| crystal | space group | system | theory | remark | CBM depth below vacuum [eV] | lab value |
|---|---|---|---|---|---|---|
| tetragonal La1 N1 P1 Rh1 | P4/nmm | (100)-oriented surface, d_slab = 3.9 Å | mBEEF | - | 2.9 | - |
| trigonal Be1 H1 Sb1 Sr1 | P3m1 | (11-20)-oriented surface, d_slab = 8.4 Å | PBEsol | - | 3.3 | - |
| trigonal Al1 O6 Ru1 Sr1 | P312 | (11-20)-oriented surface, d_slab = 5.0 Å | HSEsol | doubtful: this k-mesh is coarse for a metal | 6.0 | - |
| Al2B3P4As | R3m | (11-20) surface, 5.2 Å film | HISS | doubtful: the cells may differ in a second way, such as a distortion that only some of them made, so their differences needn't come from the stated change | 5.1 | - |
| cubic H6 Os1 Sr2 | Fm-3m | (110)-oriented surface, d_slab = 5.3 Å | BLYP | - | 1.6 | - |
| monoclinic Cd1 Pb3 S1 Se3 | Cm | (010)-oriented surface, d_slab = 6.3 Å | HISS | - | 4.1 | - |
| trigonal Al1 Ga1 S1 Se1 | P-3m1 | two-dimensional (2D) nanosheet, 4 layers thick | rVV10 | - | 4.7 | - |
| tetragonal Pb2 S3 Se1 Sn2 | P4mm | (110)-oriented surface, d_slab = 8.8 Å | HSE06 | - | 3.3 | - |
| Mg2Pb3S4Se | R-3m | (11-20) surface, 4.0 Å film | HSE06 | - | 2.6 | - |
| Ge1 Ni1 Ti1 | - | (110)-cut slab, with a thickness of about 8 Å, orientation given in the ordered crystal's own axes | optB88-vdW | - | 3.9 | - |
| orthorhombic Hf1 O2 | Pbcn | (100)-oriented surface, d_slab = 9.8 Å | PBEsol | - | 3.3 | Hf1 O2 (phase not stated): electron affinity = 2.7 eV |
| rhombohedral Cr1 Rb1 Se2 | R3m | (11-20)-oriented surface, d_slab = 5.7 Å | HSE06 | doubtful: the cell's symmetry or starting geometry may have kept it from a lower structure | 3.0 | - |
| orthorhombic K1 Na1 Pd1 Se2 | Cmc2_1 | (110)-oriented surface, d_slab = 7.1 Å | HISS | - | 2.9 | - |
| trigonal Cl6 K1 Li1 Mn1 | P312 | (11-20)-oriented surface, d_slab = 9.3 Å | r2SCAN | doubtful: the cell's symmetry or starting geometry may have kept it from a lower structure | 7.0 | - |
| tetragonal Li2 Mg1 O4 Ti1 | I-4m2 | (100)-oriented surface, d_slab = 10.1 Å | SOGGA | - | 3.6 | - |
| cubic Ir1 Sb1 Te1 | P2_13 | (001)-oriented surface, d_slab = 9.6 Å | TASK | - | 4.3 | - |
| orthorhombic As2 Ga3 In2 Sb3 | Imm2 | (100)-oriented surface, d_slab = 4.3 Å | rev-vdW-DF2 | - | 4.1 | - |
| hexagonal C1 F1 Fr1 O3 Pb1 | P-6m2 | (11-20)-oriented surface, d_slab = 5.4 Å | r2SCAN+rVV10 | - | 1.4 | - |
| Cs2RhF4Cl2 | I4/mmm | (100) surface, 10.4 Å film | HSE06 | - | 5.5 | - |
| Cd1 Sb2 Si1 | - | (110)-cut slab, film thickness ~9 Å, plane indexed on the ordered lattice, As replacing the outermost Sb atoms | SG4 | - | 4.3 | - |
| orthorhombic ordered Cd0.5Zn0.5Te | Pmc2_1 | (110)-oriented surface, d_slab = 7.7 Å | SOGGA | - | 3.6 | - |
| rhombohedral Ge2 Sr1 | R-3m | (11-20)-oriented surface, d_slab = 8.2 Å | LAK | - | 3.2 | - |
| Sr2MgRhO6 | I4/m | (100) surface, 5.5 Å film | HSE06 | not the ground state | 4.8 | - |
| ordered GaTe0.5S0.5 | - | two-dimensional (2D) nanosheet | HSE06 | - | 3.7 | - |
| orthorhombic Al1 As1 In2 N2 | Imm2 | (100)-oriented surface, d_slab = 9.2 Å | HSE06 | - | 4.3 | - |
| tetragonal Au1 Ba1 Ni1 P1 | P4/nmm | (100)-oriented surface, d_slab = 3.9 Å | HSE06 | - | 4.1 | - |
| orthorhombic Pb3 Se5 Sn2 | Immm | (010)-oriented surface, d_slab = 9.1 Å | r2SCAN+rVV10 | - | 3.6 | - |
| Hf3S5Te | P31m | sheet, 2 layers | r2SCAN+D3(BJ) | doubtful | 4.9 | - |
| triclinic Cs1 F7 H1 I1 | P-1 | (100)-oriented surface, d_slab = 10.2 Å | GAM | - | 2.9 | - |
| rhombohedral In1 Li1 Se2 | R-3m | (10-10)-oriented surface, d_slab = 5.6 Å | r2SCAN | - | 4.1 | - |
| La3 N6 Ti2 | - | (101)-cut slab, film thickness ~8 Å, plane indexed on the ordered lattice, Cr replacing the outermost Ti atoms | r2SCAN | - | 3.6 | - |
| trigonal Al2 As3 Ga1 | P3m1 | (11-20)-oriented surface, d_slab = 8.0 Å | PBEsol+D3 | - | 4.1 | - |